Simulation summary

amorphous Ga2O3, O atom (neighbours Ga at 1.83 Å (which has 4 O), Ga at 1.89 Å (4 O), Ga at 1.94 Å (5 O)), defect-free, quenched sample 6, 1 eV broadening, energy scale calibrated to ZnO's measured peak by LAK with a full core hole on r2SCAN geometries (remark: not checked against measurements; a learned potential made the glass) → O K-edge σ_abs at peak 1 of 2 1.27 Mb, absolute height of the 2nd of 2 peaks in the oxygen K-edge absorption spectrum 1.01 Mb
β-Si3N4(0001) with 6.0 NH2 and 6.0 NH per nm², Si atom (in H5N2Si; bonded to 2 H and N, and to N of the surface) of the adsorbed product of the step N-SiH2Cl* + N2H4 → N-SiH2(NHNH2)* + HCl (earlier: SiH2Cl2 binds at N-H and loses Cl as HCl), coverage 0.67 per nm² by r2SCAN+rVV10 (remark: the product may have lower forms) → length of the Si–H bond 1.49 Å, length of the Si–N bond 1.73 Å, Si(adsorbate)-N(surface) bond distance 1.70 Å, perpendicular height above the outermost heavy atom of the adsorbate-free substrate 1.6 Å
one B atom on isolated single-layer h-BN with a tetravacancy (N + 3 nearest neighbours) whose 6 rim atoms are O-substituted, transition-state structure for through-plane transport by r2SCAN+rVV10 (remark: the top is that of leaving the landing site, not of the opening itself; changing places with one of the sheet's atoms may be far easier) → calculated Γ-point band gap (68-atom sheet supercell) 1.53 eV
non-crystalline In–Ga–Zn oxide with [In]:[Ga]:[Zn] = 2:3:1, Ga atom (bonded to 4 O; 2.68 Å from the defect) at interstitial H (charge -1; as H on metal; nearest metals In at 1.8 Å, In at 2.1 Å, Ga at 2.7 Å, Ga at 2.8 Å and In at 3.2 Å) by LAK on r2SCAN geometries (remark: such values missed their lab check; a learned potential made the glass; the structure isn't a minimum in HSE06; usually not the lowest form at this charge; includes a lasting rearrangement of the glass) → ⁷¹Ga quadrupole coupling constant (C_Q) -12.0 MHz
HfSiO4 (I4_1/amd, #141), Ti-P pair (Ti_Hf–P_Si), charge -1, spin 1, about Cs symmetry, nucleus: Ti with 7 O at 2.13 to 2.46 Å, part of the defect and with the most spin by DFT-HSE06 (remark: transition-metal guests' couplings missed their lab check; much of the isotropic part may be the PAW potential's error; the orbital term is left out, and may be large) → isotropic part of the ⁴⁷Ti hyperfine tensor 44.9 MHz
amorphous GaZnO_x (Ga/Zn = 1/2), Zn atom (with a share of the trapped electrons; neighbours O at 1.93, 2.02 and 2.17 Å; nearest metal Zn at 2.43 Å; 1.61 Å from the defect) at an O vacancy with one H 2.6 Å away (charge -1; as H on metal; the missing O was bonded to 4 Zn; the metals nearest to the vacant site are Zn at 1.5 Å, Zn at 1.6 Å, Zn at 1.8 Å, Zn at 2.1 Å and Zn at 3.5 Å) by DFT-r2SCAN (remark: not checked against measurements; a learned potential made the glass; metals trap two of the electrons, and in HSE06 such forms are almost never as stable as charge +1; without the cell's charged background, about 0.2 eV higher per unit of positive charge; with the core hole its sign may differ) → Zn 1s XPS binding energy shift (initial-state approximation) referenced to the mean of all Zn sites in the defect-free film 0.56 eV, ΔE_B(Zn 1s, initial state) with respect to the same site in the defect-free cell 0.65 eV
ALD surface step HCOOH* + F* → HCOO* + HF* on Ru(0001) with 11.8 nm⁻² of preadsorbed F, 1.02 nm² surface supercell by rev-vdW-DF2 (remark: this method missed its lab check on clean surfaces' barriers; only an estimate, as no saddle converged; it binds differently on the clean surface) → ΔE_TS relative to the clean surface (gas-phase reference for both) 1.63 eV
C-type Y2O3, H-Al pair (H_i–Al_Y), charge 0, spin 1/2, on the Y site with 6 O at a mean 2.28 Å, about C1 symmetry, nucleus: Y with 6 O at 2.20 to 2.46 Å, 3.97 Å from the atom with the most spin by DD-PBE0 on HSE06 geometries (remark: this charge is never the stable one) → atomic spin population (Voronoi partitioning) 0.010 electrons